Simulation summary

| Compound | System | Method | Remark | Result |
|---|---|---|---|---|
| amorphous HfO2 with 6.7 OH per nm² | surface O atom (bonded to Hf, and to Mo of the adsorbate; 0.8 Å below the adsorbate-free surface's top heavy atom) beside intact adsorbed MoF6, coverage 0.84 per nm² | r²SCAN on r²SCAN+rVV10 geometries | one small patch, and a learned potential made the glass; partly dissociated, with a bond stretched by over 18%; a bond of the surface opens | Bader charge of O (ground state) -0.88 e |
| hexagonal GeO₂ | complex formed by a germanium vacancy and a hydrogen interstitial, net charge -1 e | r²SCAN | - | Bader charge of O (mean over 3 atoms 3.2 Å from the defect's centre) -1.27 e; Bader charge of O (one atom 3.3 Å from the defect's centre) -1.26 e; Bader charge of Ge (one atom 3.4 Å from the defect's centre) 2.49 e; Bader charge of O (mean over 2 atoms 3.6 Å from the defect's centre) -1.26 e; Bader charge of O (one atom 4.2 Å from the defect's centre) -1.25 e; Bader charge of O (one atom 4.3 Å from the defect's centre) -1.26 e |